Computed values

* Bi3InTe6 in R3m, No. 160: strained cells' levels (r²SCAN, without spin-orbit coupling) hole deformation potential 4.7 eV
* Hg2GeSiP4 in I-4, No. 82: strained cells' levels (r²SCAN, without spin-orbit coupling) hole deformation potential 1.3 eV
* Cu2CdSiSe4 in Pmn21: strained cells' levels (r²SCAN, without spin-orbit coupling) hole deformation potential 1.7 eV
* MgZn4Te5 in I-4, No. 82, temperature: 900, bands: hse06, carriers: holes, doping: 19: strained cells' levels (r²SCAN, without spin-orbit coupling) hole deformation potential 1.5 eV
* Zn2GeSiAs4 in I-4: strained cells' levels (r²SCAN, without spin-orbit coupling) hole deformation potential 1.8 eV
* Mg3ZnSe4 in Pmn21, No. 31, temperature: 900, bands: hse06, carriers: holes, doping: 19: strained cells' levels (r²SCAN, without spin-orbit coupling) hole deformation potential 2.0 eV
* C in Immm: strained cells' levels (r²SCAN, without spin-orbit coupling) hole deformation potential 1.3 eV
* GaNbI8 in C2/m, temperature: 600, bands: hse06, carriers: holes, doping: 19: strained cells' levels (r²SCAN, without spin-orbit coupling) hole deformation potential 0.7 eV
* Sr2CaBN3 in P4/mmm: strained cells' levels (r²SCAN, without spin-orbit coupling) hole deformation potential 2.9 eV
* PbZrO3 in R-3, No. 148: strained cells' levels (r²SCAN, without spin-orbit coupling) hole deformation potential 1.3 eV
* BaIn2Sb4 in Pnma, No. 62, temperature: 600, bands: hse06, carriers: holes, doping: 19: strained cells' levels (r²SCAN, without spin-orbit coupling) hole deformation potential 1.3 eV
* Sc2SeS2 in Immm, No. 71: strained cells' levels (r²SCAN, without spin-orbit coupling) hole deformation potential 2.2 eV
* Cd4Te3Se in Pmm2: strained cells' levels (r²SCAN, without spin-orbit coupling) hole deformation potential 2.0 eV
* chalcopyrite AgGaSe2: strained cells' levels (r²SCAN, without spin-orbit coupling) hole deformation potential 2.5 eV
* MgAl2GeN4 in I-42m, No. 121: strained cells' levels (r²SCAN, without spin-orbit coupling) hole deformation potential 3.0 eV
* hexagonal antiperovskite Ba3BiN: strained cells' levels (r²SCAN, without spin-orbit coupling) hole deformation potential 1.6 eV